Relaxed structures from a DFT study of these cases:
- tricarbonyl(trimethylenemethane)ruthenium adsorbed on a full inhibitor layer of p-toluidine (bound by toluidine → C7H8N* + ½ H2; 1.9 per nm²) on bare Ru(0001)
- the reaction Ru(tmm)(CO)3 → Ru(tmm)(CO)2* + CO* (Ru(tmm)(CO)3 = tricarbonyl(trimethylenemethane)ruthenium) at a full inhibitor layer of p-toluidine (bound by toluidine → C7H8N* + ½ H2; 1.9 per nm²) on bare Ru(0001)
- the reaction Ru(tmm)(CO)3 → C7H5O3Ru* + H* (by C-H scission; Ru(tmm)(CO)3 = tricarbonyl(trimethylenemethane)ruthenium) at a full inhibitor layer of p-toluidine (bound by toluidine → C7H8N* + ½ H2; 1.9 per nm²) on bare Ru(0001)
- the reaction [C7H8N]* + Ru(tmm)(CO)3 → [C7H8N]Ru(tmm)(CO)2* + CO (Ru(tmm)(CO)3 = tricarbonyl(trimethylenemethane)ruthenium) at a full inhibitor layer of p-toluidine (bound by toluidine → C7H8N* + ½ H2; 1.9 per nm²) on bare Ru(0001)
- tricarbonyl(trimethylenemethane)ruthenium adsorbed on a full inhibitor layer of p-toluidine (bound by toluidine → C7H8N* + ½ H2; 1.9 per nm²), less one molecule per cell, on bare Ru(0001)
- the reaction Ru(tmm)(CO)3 → Ru(tmm)(CO)2* + CO* (Ru(tmm)(CO)3 = tricarbonyl(trimethylenemethane)ruthenium) at a full inhibitor layer of p-toluidine (bound by toluidine → C7H8N* + ½ H2; 1.9 per nm²), less one molecule per cell, on bare Ru(0001)

They can include metastable forms and reference structures, such as a clean host or a free molecule. Learned potentials proposed many of the starting structures, and made any amorphous part.

A slab (C21H22N2O3Ru101), relaxed in r2SCAN+rVV10 with the first 50 atoms held:
149
Lattice="13.485 0 0 -6.7425 11.6784 0 0 0 25" pbc="T T F"
Ru 0 1.557 6
Ru 2.697 1.557 6
Ru 5.394 1.557 6
Ru 8.091 1.557 6
Ru 10.788 1.557 6
Ru -1.349 3.893 6
Ru 1.348 3.893 6
Ru 4.045 3.893 6
Ru 6.742 3.893 6
Ru 9.439 3.893 6
Ru -2.697 6.229 6
Ru 0 6.229 6
Ru 2.697 6.229 6
Ru 5.394 6.229 6
Ru 8.091 6.229 6
Ru -4.046 8.564 6
Ru -1.349 8.564 6
Ru 1.348 8.564 6
Ru 4.045 8.564 6
Ru 6.742 8.564 6
Ru -5.394 10.9 6
Ru -2.697 10.9 6
Ru 0 10.9 6
Ru 2.697 10.9 6
Ru 5.394 10.9 6
Ru 1.348 0.779 8.126
Ru 4.045 0.779 8.126
Ru 6.742 0.779 8.126
Ru 9.439 0.779 8.126
Ru 12.136 0.779 8.126
Ru 0 3.114 8.126
Ru 2.697 3.114 8.126
Ru 5.394 3.114 8.126
Ru 8.091 3.114 8.126
Ru 10.788 3.114 8.126
Ru -1.349 5.45 8.126
Ru 1.348 5.45 8.126
Ru 4.045 5.45 8.126
Ru 6.742 5.45 8.126
Ru 9.439 5.45 8.126
Ru -2.697 7.786 8.126
Ru 0 7.786 8.126
Ru 2.697 7.786 8.126
Ru 5.394 7.786 8.126
Ru 8.091 7.786 8.126
Ru -4.046 10.121 8.126
Ru -1.349 10.121 8.126
Ru 1.348 10.121 8.126
Ru 4.045 10.121 8.126
Ru 6.742 10.121 8.126
Ru -0.008 1.556 10.232
Ru 2.702 1.564 10.248
Ru 5.386 1.567 10.244
Ru 8.079 1.562 10.221
Ru 10.777 1.566 10.238
Ru -1.346 3.882 10.24
Ru 1.348 3.891 10.25
Ru 9.44 3.888 10.248
Ru 0.007 6.225 10.215
Ru 8.084 6.237 10.245
Ru -4.06 8.552 10.243
Ru -5.396 10.889 10.24
Ru -2.694 10.907 10.25
Ru 4.041 3.904 10.265
Ru 6.738 3.886 10.26
Ru -2.697 6.237 10.252
Ru 2.698 6.232 10.25
Ru 5.397 6.223 10.266
Ru -1.35 8.56 10.256
Ru 1.355 8.566 10.253
Ru 4.045 8.564 10.268
Ru 6.75 8.578 10.252
Ru -0.001 10.901 10.255
Ru 2.693 10.906 10.267
Ru 5.412 10.89 10.256
Ru 1.363 0.797 12.292
Ru 3.965 0.767 12.325
Ru 6.694 0.77 12.314
Ru 9.459 0.786 12.305
Ru 12.129 0.809 12.305
Ru 0.007 3.106 12.282
Ru 2.733 3.105 12.289
Ru 5.348 3.13 12.313
Ru 10.789 3.123 12.278
Ru -1.354 5.402 12.288
Ru 4.081 5.443 12.298
Ru 6.73 5.441 12.292
Ru 9.424 5.446 12.268
Ru 0 7.795 12.297
Ru 2.715 7.786 12.299
Ru 5.372 7.799 12.332
Ru -3.981 10.101 12.278
Ru -1.381 10.124 12.288
Ru 1.369 10.116 12.349
Ru 4.032 10.103 12.279
Ru 8.09 3.136 12.358
Ru 1.378 5.415 12.381
Ru -2.713 7.772 12.358
Ru 8.097 7.757 12.37
Ru 6.768 10.095 12.6
C 0.059 0.217 13.91
H 5.318 8.011 14.223
C 5.729 9.087 14.239
C 8.149 0.003 14.427
C 6.87 0.684 14.438
O 12.526 0.713 14.443
C 9.366 0.785 14.45
C 6.84 2.122 14.404
C 9.287 2.221 14.422
C 0.179 4.778 14.434
C -1.146 5.364 14.436
C -1.294 6.801 14.408
C 1.181 7.005 14.391
N -2.518 7.405 14.428
C -0.113 7.636 14.418
C 8.036 2.925 14.511
C 1.362 5.581 14.538
C 7.87 7.859 14.51
N 1.421 10.318 14.469
Ru -4.826 11.234 14.53
H 5.903 2.6 14.701
H 10.19 2.764 14.711
H 0.264 3.732 14.741
H -3.23 6.712 14.663
H 2.035 7.63 14.669
H 2.353 10.001 14.742
H 10.271 0.327 14.837
H 7.323 6.957 14.802
H -0.195 8.639 14.82
C 7.064 9.052 14.813
H 4.993 9.702 14.766
H 6.033 0.143 14.863
H -1.959 4.783 14.861
H 3.477 5.599 14.945
H 2.73 3.996 15.049
H 7.044 4.758 15.03
H 8.81 4.872 15.018
H 8.834 7.909 15.012
C -3.164 10.46 15.078
C 7.968 4.219 15.271
C 2.573 5.058 15.255
O -2.176 10.141 15.585
C 2.156 0.954 15.731
C 7.472 9.992 15.838
H 2.456 5.176 16.339
H 6.666 10.577 16.275
O 2.297 1.859 16.435
H 7.986 4.038 16.353
H -5.355 9.559 16.586

A slab (C14H16N2Ru100), relaxed in r2SCAN+rVV10 with the first 50 atoms held:
132
Lattice="13.485 0 0 -6.7425 11.6784 0 0 0 25" pbc="T T F"
Ru 0 1.557 6
Ru 2.697 1.557 6
Ru 5.394 1.557 6
Ru 8.091 1.557 6
Ru 10.788 1.557 6
Ru -1.349 3.893 6
Ru 1.348 3.893 6
Ru 4.045 3.893 6
Ru 6.742 3.893 6
Ru 9.439 3.893 6
Ru -2.697 6.229 6
Ru 0 6.229 6
Ru 2.697 6.229 6
Ru 5.394 6.229 6
Ru 8.091 6.229 6
Ru -4.046 8.564 6
Ru -1.349 8.564 6
Ru 1.348 8.564 6
Ru 4.045 8.564 6
Ru 6.742 8.564 6
Ru -5.394 10.9 6
Ru -2.697 10.9 6
Ru 0 10.9 6
Ru 2.697 10.9 6
Ru 5.394 10.9 6
Ru 1.348 0.779 8.126
Ru 4.045 0.779 8.126
Ru 6.742 0.779 8.126
Ru 9.439 0.779 8.126
Ru 12.136 0.779 8.126
Ru 0 3.114 8.126
Ru 2.697 3.114 8.126
Ru 5.394 3.114 8.126
Ru 8.091 3.114 8.126
Ru 10.788 3.114 8.126
Ru -1.349 5.45 8.126
Ru 1.348 5.45 8.126
Ru 4.045 5.45 8.126
Ru 6.742 5.45 8.126
Ru 9.439 5.45 8.126
Ru -2.697 7.786 8.126
Ru 0 7.786 8.126
Ru 2.697 7.786 8.126
Ru 5.394 7.786 8.126
Ru 8.091 7.786 8.126
Ru -4.046 10.121 8.126
Ru -1.349 10.121 8.126
Ru 1.348 10.121 8.126
Ru 4.045 10.121 8.126
Ru 6.742 10.121 8.126
Ru 5.389 1.566 10.24
Ru 8.088 1.563 10.221
Ru 10.794 1.561 10.243
Ru 9.437 3.891 10.25
Ru 0.004 6.225 10.222
Ru 8.085 6.231 10.245
Ru -2.703 10.897 10.247
Ru 5.395 10.895 10.244
Ru 0.006 1.55 10.261
Ru 2.696 1.556 10.258
Ru -1.342 3.883 10.252
Ru 1.347 3.888 10.252
Ru 4.04 3.895 10.255
Ru 6.739 3.887 10.251
Ru -2.699 6.232 10.255
Ru 2.698 6.231 10.258
Ru 5.397 6.222 10.265
Ru -4.048 8.563 10.254
Ru -1.353 8.557 10.269
Ru 1.357 8.569 10.259
Ru 4.047 8.561 10.264
Ru 6.745 8.562 10.256
Ru -5.394 10.897 10.254
Ru 0.001 10.899 10.252
Ru 2.695 10.902 10.257
Ru 1.358 0.771 12.31
Ru 4.009 0.77 12.295
Ru 6.703 0.772 12.309
Ru 9.489 0.777 12.308
Ru 12.181 0.77 12.289
Ru -0.006 3.054 12.312
Ru 2.726 3.083 12.298
Ru 5.345 3.134 12.312
Ru 10.809 3.094 12.294
Ru -1.375 5.414 12.301
Ru 4.08 5.446 12.301
Ru 6.729 5.476 12.301
Ru 9.405 5.465 12.284
Ru 0.014 7.804 12.323
Ru 2.751 7.795 12.311
Ru 5.4 7.774 12.311
Ru 8.067 7.79 12.299
Ru -4.046 10.139 12.298
Ru -1.393 10.142 12.286
Ru 4.088 10.094 12.29
Ru 6.737 10.12 12.307
Ru 8.091 3.143 12.362
Ru 1.371 5.431 12.351
Ru -2.729 7.787 12.359
Ru 1.369 10.125 12.357
C 8.167 0.055 14.43
C 6.894 0.751 14.433
C 6.876 2.193 14.401
C 9.319 2.27 14.406
C -0.064 4.854 14.391
C -1.334 5.534 14.426
C -1.374 6.983 14.427
C 1.121 6.992 14.409
C 9.389 0.83 14.452
C 8.074 2.988 14.51
C 1.193 5.552 14.498
N -2.593 7.597 14.469
C -0.123 7.711 14.462
N 1.421 10.369 14.481
H 5.941 2.679 14.691
H 10.226 2.812 14.693
H -0.061 3.799 14.68
H 2.023 7.544 14.69
H 2.351 10.039 14.745
H -2.503 8.558 14.798
H -0.107 8.731 14.832
H 6.049 0.224 14.864
H 10.284 0.364 14.855
H -2.193 5.026 14.852
H 2.411 3.856 15.035
H 7.115 4.853 15.006
H 8.876 4.941 14.991
H 3.276 5.399 15.032
C 8.027 4.298 15.249
C 2.32 4.921 15.271
H 8.047 4.131 16.333
H 2.146 5.021 16.35

A slab (C21H22N2O3Ru101), relaxed in r2SCAN+rVV10 with the first 50 atoms held:
149
Lattice="13.485 0 0 -6.7425 11.6784 0 0 0 25" pbc="T T F"
Ru 0 1.557 6
Ru 2.697 1.557 6
Ru 5.394 1.557 6
Ru 8.091 1.557 6
Ru 10.788 1.557 6
Ru -1.349 3.893 6
Ru 1.348 3.893 6
Ru 4.045 3.893 6
Ru 6.742 3.893 6
Ru 9.439 3.893 6
Ru -2.697 6.229 6
Ru 0 6.229 6
Ru 2.697 6.229 6
Ru 5.394 6.229 6
Ru 8.091 6.229 6
Ru -4.046 8.564 6
Ru -1.349 8.564 6
Ru 1.348 8.564 6
Ru 4.045 8.564 6
Ru 6.742 8.564 6
Ru -5.394 10.9 6
Ru -2.697 10.9 6
Ru 0 10.9 6
Ru 2.697 10.9 6
Ru 5.394 10.9 6
Ru 1.348 0.779 8.126
Ru 4.045 0.779 8.126
Ru 6.742 0.779 8.126
Ru 9.439 0.779 8.126
Ru 12.136 0.779 8.126
Ru 0 3.114 8.126
Ru 2.697 3.114 8.126
Ru 5.394 3.114 8.126
Ru 8.091 3.114 8.126
Ru 10.788 3.114 8.126
Ru -1.349 5.45 8.126
Ru 1.348 5.45 8.126
Ru 4.045 5.45 8.126
Ru 6.742 5.45 8.126
Ru 9.439 5.45 8.126
Ru -2.697 7.786 8.126
Ru 0 7.786 8.126
Ru 2.697 7.786 8.126
Ru 5.394 7.786 8.126
Ru 8.091 7.786 8.126
Ru -4.046 10.121 8.126
Ru -1.349 10.121 8.126
Ru 1.348 10.121 8.126
Ru 4.045 10.121 8.126
Ru 6.742 10.121 8.126
Ru -0.001 1.552 10.248
Ru 2.699 1.558 10.249
Ru 5.391 1.558 10.239
Ru 8.084 1.565 10.227
Ru 10.785 1.562 10.242
Ru 9.435 3.891 10.244
Ru 0.009 6.223 10.224
Ru 8.083 6.226 10.243
Ru -4.04 8.567 10.237
Ru -1.349 8.551 10.24
Ru -5.387 10.876 10.212
Ru -2.727 10.897 10.23
Ru 0.004 10.896 10.246
Ru 5.41 10.899 10.248
Ru -1.344 3.89 10.25
Ru 1.356 3.889 10.254
Ru 4.036 3.902 10.276
Ru 6.739 3.887 10.258
Ru -2.696 6.235 10.266
Ru 2.7 6.231 10.257
Ru 5.393 6.219 10.27
Ru 1.352 8.575 10.26
Ru 4.042 8.551 10.257
Ru 6.743 8.566 10.25
Ru 2.688 10.899 10.274
Ru 1.313 0.788 12.328
Ru 4.032 0.761 12.28
Ru 6.71 0.779 12.303
Ru 9.478 0.79 12.304
Ru 12.147 0.814 12.277
Ru -0.034 3.088 12.281
Ru 2.734 3.091 12.329
Ru 5.373 3.139 12.306
Ru 10.813 3.101 12.292
Ru -1.345 5.411 12.302
Ru 4.079 5.444 12.308
Ru 6.741 5.47 12.298
Ru 9.405 5.467 12.274
Ru 8.103 7.747 12.285
Ru 0.008 7.799 12.303
Ru 2.704 7.784 12.307
Ru 5.418 7.766 12.328
Ru -4.054 10.098 12.311
Ru 4.067 10.107 12.295
Ru 8.09 3.158 12.391
Ru 1.382 5.412 12.404
Ru -2.724 7.759 12.388
Ru -1.413 10.132 12.367
Ru 1.356 10.138 12.372
Ru 6.689 10.104 12.397
C 1.923 1.311 14.14
C 5.569 9.338 14.093
H 5.42 8.215 14.248
C -1.709 10.174 14.213
C 1.229 7.069 14.341
H 4.564 9.795 14.318
C 8.173 0.14 14.425
C 6.928 0.886 14.425
C 9.417 0.88 14.442
C 6.961 2.331 14.411
C 9.394 2.323 14.405
C -1.247 6.806 14.426
C -0.077 7.662 14.417
C 8.177 3.078 14.543
C 0.302 4.828 14.492
C -1.048 5.373 14.453
N -2.484 7.393 14.464
N 1.4 10.451 14.486
Ru -5.298 11.084 14.526
O 2.433 2.338 14.556
C 1.46 5.663 14.56
H 2.067 7.73 14.599
H 6.04 2.838 14.71
H 10.323 2.831 14.681
H -3.189 6.71 14.737
H 0.416 3.796 14.82
H -0.14 8.649 14.846
H 2.322 10.12 14.772
H 6.085 0.426 14.919
H 10.292 0.39 14.859
H -1.84 4.77 14.888
H 3.57 5.844 14.921
H 7.93 8.162 14.884
H 9.057 4.982 15.012
H 7.292 4.974 15.059
C 6.517 9.786 15.147
H 2.92 4.235 15.289
C 8.183 4.381 15.288
C 2.705 5.296 15.321
C 7.713 9.074 15.439
O -1.784 10.195 15.364
H 12.327 0.036 15.464
C 6.398 11.067 15.776
C -4.25 11.392 16.043
H 8.217 4.205 16.37
H 2.586 5.593 16.37
H 8.103 9.094 16.449
H 6.682 11.16 16.818
O -3.672 11.647 17.003

A slab (C21H22N2O3Ru101), relaxed in r2SCAN+rVV10 with the first 50 atoms held:
149
Lattice="13.485 0 0 -6.7425 11.6784 0 0 0 25" pbc="T T F"
Ru 0 1.557 6
Ru 2.697 1.557 6
Ru 5.394 1.557 6
Ru 8.091 1.557 6
Ru 10.788 1.557 6
Ru -1.349 3.893 6
Ru 1.348 3.893 6
Ru 4.045 3.893 6
Ru 6.742 3.893 6
Ru 9.439 3.893 6
Ru -2.697 6.229 6
Ru 0 6.229 6
Ru 2.697 6.229 6
Ru 5.394 6.229 6
Ru 8.091 6.229 6
Ru -4.046 8.564 6
Ru -1.349 8.564 6
Ru 1.348 8.564 6
Ru 4.045 8.564 6
Ru 6.742 8.564 6
Ru -5.394 10.9 6
Ru -2.697 10.9 6
Ru 0 10.9 6
Ru 2.697 10.9 6
Ru 5.394 10.9 6
Ru 1.348 0.779 8.126
Ru 4.045 0.779 8.126
Ru 6.742 0.779 8.126
Ru 9.439 0.779 8.126
Ru 12.136 0.779 8.126
Ru 0 3.114 8.126
Ru 2.697 3.114 8.126
Ru 5.394 3.114 8.126
Ru 8.091 3.114 8.126
Ru 10.788 3.114 8.126
Ru -1.349 5.45 8.126
Ru 1.348 5.45 8.126
Ru 4.045 5.45 8.126
Ru 6.742 5.45 8.126
Ru 9.439 5.45 8.126
Ru -2.697 7.786 8.126
Ru 0 7.786 8.126
Ru 2.697 7.786 8.126
Ru 5.394 7.786 8.126
Ru 8.091 7.786 8.126
Ru -4.046 10.121 8.126
Ru -1.349 10.121 8.126
Ru 1.348 10.121 8.126
Ru 4.045 10.121 8.126
Ru 6.742 10.121 8.126
Ru 2.698 1.546 10.248
Ru 0 1.556 10.243
Ru 8.086 1.569 10.216
Ru 10.788 1.565 10.22
Ru 9.437 3.895 10.249
Ru 0.009 6.22 10.221
Ru 8.091 6.224 10.246
Ru 6.744 8.556 10.202
Ru -5.396 10.896 10.234
Ru 0.002 10.906 10.25
Ru 5.401 10.895 10.236
Ru 5.393 1.557 10.251
Ru -1.342 3.886 10.258
Ru 1.349 3.888 10.251
Ru 4.04 3.898 10.262
Ru 6.74 3.892 10.251
Ru -2.692 6.228 10.26
Ru 2.694 6.231 10.259
Ru 5.39 6.225 10.267
Ru -4.042 8.563 10.263
Ru -1.353 8.557 10.251
Ru 1.358 8.57 10.253
Ru 4.05 8.554 10.274
Ru -2.703 10.896 10.268
Ru 2.691 10.906 10.254
Ru 4.034 0.81 12.346
Ru 6.73 0.786 12.304
Ru 9.487 0.787 12.297
Ru 12.171 0.763 12.286
Ru -0.017 3.084 12.302
Ru 2.751 3.102 12.283
Ru 5.354 3.145 12.309
Ru 10.798 3.107 12.284
Ru -1.363 5.417 12.311
Ru 4.073 5.444 12.3
Ru 6.732 5.444 12.29
Ru 9.414 5.46 12.277
Ru 0.012 7.809 12.305
Ru 2.726 7.802 12.308
Ru 5.395 7.787 12.341
Ru 8.083 7.791 12.317
Ru -4.045 10.129 12.344
Ru -1.328 10.11 12.343
Ru 4.053 10.123 12.28
Ru 1.32 0.795 12.395
Ru 8.093 3.15 12.368
Ru 1.366 5.425 12.373
Ru -2.722 7.758 12.358
Ru 1.371 10.13 12.351
Ru 6.745 10.117 12.38
C -2.722 10.829 13.712
C 6.727 8.697 14.053
H 5.861 7.955 14.216
H 7.668 8.081 14.252
C 8.158 0.081 14.423
C 6.894 0.784 14.435
C 9.385 0.844 14.442
C 6.889 2.224 14.413
C 9.33 2.282 14.405
C -1.384 6.907 14.431
C 1.098 7.112 14.39
C -0.194 7.737 14.428
Ru 13.383 0.077 14.525
C 1.585 1.139 14.462
C 8.092 3.007 14.521
C 0.095 4.885 14.456
C -1.23 5.467 14.461
C 1.283 5.683 14.528
N -2.592 7.537 14.467
N 1.405 10.392 14.466
H 5.955 2.713 14.702
H 10.245 2.808 14.692
H -3.326 6.88 14.732
H 1.951 7.736 14.669
H 10.286 0.376 14.825
H 0.179 3.846 14.777
H -0.278 8.745 14.818
H 2.327 10.062 14.753
H 6.046 0.266 14.864
H -2.034 4.881 14.897
H 4.471 9.858 14.939
O -2.584 10.87 14.902
H 7.159 4.884 15.021
H 8.927 4.929 15.007
H 3.393 5.708 14.963
O 2.353 1.72 15.143
H 2.636 4.113 15.133
C 6.605 9.669 15.182
C 8.06 4.311 15.267
C 2.484 5.182 15.283
H -4.766 10.001 15.543
C 5.331 10.238 15.491
C 12.659 1.337 15.673
C -5.776 10.265 15.837
O 12.153 2.153 16.327
H 8.077 4.138 16.35
H 2.352 5.358 16.358
H 5.13 10.536 16.513
H -5.902 10.624 16.851

A slab (C14H16N2Ru100), relaxed in r2SCAN+rVV10 with the first 50 atoms held:
132
Lattice="13.485 0 0 -6.7425 11.6784 0 0 0 25" pbc="T T F"
Ru 0 1.557 6
Ru 2.697 1.557 6
Ru 5.394 1.557 6
Ru 8.091 1.557 6
Ru 10.788 1.557 6
Ru -1.349 3.893 6
Ru 1.348 3.893 6
Ru 4.045 3.893 6
Ru 6.742 3.893 6
Ru 9.439 3.893 6
Ru -2.697 6.229 6
Ru 0 6.229 6
Ru 2.697 6.229 6
Ru 5.394 6.229 6
Ru 8.091 6.229 6
Ru -4.046 8.564 6
Ru -1.349 8.564 6
Ru 1.348 8.564 6
Ru 4.045 8.564 6
Ru 6.742 8.564 6
Ru -5.394 10.9 6
Ru -2.697 10.9 6
Ru 0 10.9 6
Ru 2.697 10.9 6
Ru 5.394 10.9 6
Ru 1.348 0.779 8.126
Ru 4.045 0.779 8.126
Ru 6.742 0.779 8.126
Ru 9.439 0.779 8.126
Ru 12.136 0.779 8.126
Ru 0 3.114 8.126
Ru 2.697 3.114 8.126
Ru 5.394 3.114 8.126
Ru 8.091 3.114 8.126
Ru 10.788 3.114 8.126
Ru -1.349 5.45 8.126
Ru 1.348 5.45 8.126
Ru 4.045 5.45 8.126
Ru 6.742 5.45 8.126
Ru 9.439 5.45 8.126
Ru -2.697 7.786 8.126
Ru 0 7.786 8.126
Ru 2.697 7.786 8.126
Ru 5.394 7.786 8.126
Ru 8.091 7.786 8.126
Ru -4.046 10.121 8.126
Ru -1.349 10.121 8.126
Ru 1.348 10.121 8.126
Ru 4.045 10.121 8.126
Ru 6.742 10.121 8.126
Ru 5.388 1.566 10.241
Ru 8.088 1.563 10.222
Ru 10.793 1.561 10.242
Ru 9.438 3.891 10.245
Ru 0.001 6.219 10.222
Ru 8.087 6.231 10.244
Ru -2.703 10.899 10.248
Ru 5.395 10.896 10.245
Ru 0.006 1.551 10.261
Ru 2.697 1.556 10.259
Ru -1.342 3.884 10.255
Ru 1.346 3.888 10.252
Ru 4.041 3.895 10.255
Ru 6.74 3.886 10.252
Ru -2.695 6.234 10.269
Ru 2.698 6.231 10.258
Ru 5.396 6.223 10.264
Ru -4.048 8.563 10.254
Ru -1.354 8.561 10.255
Ru 1.358 8.569 10.255
Ru 4.048 8.561 10.263
Ru 6.743 8.563 10.252
Ru -5.393 10.897 10.258
Ru 0.001 10.901 10.256
Ru 2.695 10.903 10.257
Ru 1.358 0.773 12.309
Ru 4.006 0.773 12.294
Ru 6.7 0.773 12.314
Ru 9.488 0.778 12.308
Ru 12.18 0.771 12.29
Ru -0.009 3.054 12.312
Ru 2.722 3.085 12.297
Ru 5.344 3.132 12.313
Ru 10.803 3.098 12.293
Ru -1.372 5.407 12.331
Ru 4.082 5.444 12.301
Ru 6.732 5.475 12.301
Ru 9.399 5.467 12.281
Ru 0.006 7.805 12.296
Ru 2.752 7.793 12.309
Ru 5.402 7.775 12.311
Ru 8.067 7.781 12.297
Ru -4.054 10.136 12.3
Ru -1.387 10.139 12.288
Ru 4.089 10.094 12.288
Ru 6.737 10.119 12.306
Ru 8.095 3.143 12.366
Ru 1.372 5.433 12.351
Ru -2.726 7.795 12.361
Ru 1.374 10.12 12.352
C 8.167 0.03 14.429
C 6.885 0.709 14.437
C 6.849 2.149 14.4
C 9.293 2.257 14.414
C -0.079 4.847 14.428
C -1.384 6.978 14.431
C 1.111 6.98 14.377
C -0.132 7.704 14.416
C 9.38 0.819 14.453
C 8.04 2.959 14.513
C -1.345 5.528 14.477
C 1.182 5.543 14.498
N -2.54 7.701 14.469
N 1.438 10.345 14.475
H 5.908 2.625 14.69
H 10.191 2.808 14.705
H -0.071 3.791 14.712
H 2.01 7.537 14.661
H 2.371 10.024 14.736
H -3.323 7.128 14.781
H -0.126 8.717 14.802
H 6.046 0.168 14.863
H 10.28 0.362 14.855
H -2.205 5.009 14.889
H 2.413 3.857 15.038
H 7.066 4.813 15.027
H 8.828 4.893 15.041
H 3.265 5.408 15.033
C 7.972 4.251 15.279
C 2.313 4.922 15.273
H 7.973 4.063 16.36
H 2.138 5.021 16.351
